Computed values

We ran ωB97X-D3(BJ) on the gas-phase ligand exchange MoO2F2 + SiH(CH3)3 → MoH(O)2F + SiF(CH3)3 and found that its S(products) − S(reactants) at 298 K and 1 bar is 8.1 J/(mol K) and its reaction zero-point energy change ΔE_ZPE is -2.4 kJ/mol.
When the gas-phase ligand exchange Hf(N(CH3)2)4 + Zn(C2H5)2 → Hf(N(CH3)2)3(C2H5) + Zn(N(CH3)2)(C2H5) is calculated with ωB97X-D3(BJ), the S(products) − S(reactants) at 298 K and 1 bar is 12.0 J/(mol K) and the reaction zero-point energy change ΔE_ZPE is 0.6 kJ/mol.
When the gas-phase abstraction SiH(N(CH3)2)3 + O → SiH(N(CH2)(CH3))(N(CH3)2)2 + OH is calculated with ωB97X-D3(BJ), the S(products) − S(reactants) at 298 K and 1 bar is 35.5 J/(mol K) and the reaction zero-point energy change ΔE_ZPE is -13.4 kJ/mol.
When the gas-phase ligand exchange SiF2(CH2CH3)2 + Zn(C2H5)2 → SiF(CH2CH3)3 + Zn(C2H5)F is calculated with ωB97X-D3(BJ), the S(products) − S(reactants) at 298 K and 1 bar is -10.9 J/(mol K) and the reaction zero-point energy change ΔE_ZPE is 1.8 kJ/mol.
We ran ωB97X-D3(BJ) on ZnCl2(g) + (CH3)3CNH2(g) → Zn((CH3)3CNH)Cl(g) + HCl(g) and found that its S(products) − S(reactants) at 298 K and 1 bar is 5.2 J/(mol K) and its reaction zero-point energy change ΔE_ZPE is -14.7 kJ/mol.
We ran ωB97X-D3(BJ) on the gas-phase abstraction WH2Cp2 + O → WHCp2 + OH and found that its S(products) − S(reactants) at 298 K and 1 bar is 32.9 J/(mol K) and its reaction zero-point energy change ΔE_ZPE is -3.9 kJ/mol.
We ran ωB97X-D3(BJ) on the gas-phase oxygen transfer NbCp(CO)3 + N2O → NbOCp(CO)3 + N2 and found that its S(products) − S(reactants) at 298 K and 1 bar is 7.7 J/(mol K) and its reaction zero-point energy change ΔE_ZPE is -9.5 kJ/mol.
When the gas-phase ligand exchange Hf(N(CH3)2)3Cp + SiH2Cl2 → Hf(N(CH3)2)2CpCl + SiH2ClN(CH3)2 is calculated with ωB97X-D3(BJ), the S(products) − S(reactants) at 298 K and 1 bar is 4.1 J/(mol K) and the reaction zero-point energy change ΔE_ZPE is 5.2 kJ/mol.
We ran ωB97X-D3(BJ) on the reaction of Nb(CH3)3Cl2 with CH3OH to form Nb(CH3O)(CH3)2Cl2 and CH4 in the gas phase and found that its S(products) − S(reactants) at 298 K and 1 bar is -20.6 J/(mol K) and its reaction zero-point energy change ΔE_ZPE is 2.6 kJ/mol.
We ran ωB97X-D3(BJ) on the gas-phase protonolysis Sn(N(CH3)2)4 + CH3OH → Sn(N(CH3)2)3(CH3O) + HN(CH3)2 and found that its S(products) − S(reactants) at 298 K and 1 bar is 31.4 J/(mol K) and its reaction zero-point energy change ΔE_ZPE is 2.5 kJ/mol.
We ran PBE0-D3(BJ) on the gas-phase reaction Y(OMe)3 + NH3 → Y(NH2)(OMe)2 + MeOH (remark: not checked against measurements) and found that its reaction entropy at a temperature of 298 K and a pressure of 1 bar is 11 J/(mol K).
When the reaction of Ga(C2H5)I2 with HI to form GaI3 and C2H6 in the gas phase is calculated with ωB97X-D3(BJ), the S(products) − S(reactants) at 298 K and 1 bar is -14.9 J/(mol K) and the reaction zero-point energy change ΔE_ZPE is 13.2 kJ/mol.